First-principles data

rev-vdW-DF2 predicts that an ordered monolayer of the carboxylic acid C13H26O2 (R-COOH → RCOO* + ½ H2, R = dodecyl) on bare Ni(111) (4.81 molecules per nm², 1 per cell) (remark: this kind of calculation missed its lab check; such tilts were far too large) has a tilt of the tails from the surface normal of 34 degrees.